the intermetallic InGaBi<sub>2</sub>(001) surface in P-4m2, #115 (film thickness 9.6 Å) was studied in WC, where its work function equals 4.23 eV. Within DFT-PBE, the C14 Be<sub>2</sub>V(10-10) surface (film thickness 11.3 Å) is found to have a work function of 3.79 eV. Within DFT-PBE, the (010) surface of HfTiSi4 in Amm2 (5.4 Å film) is found to have a work function of 4.47 eV. Within DFT-PBE, the intermetallic CoFe(11-20) surface in P-6m2, #187 (film thickness 8.6 Å) (remark: doubtful) is found to have a work function of 4.48 eV.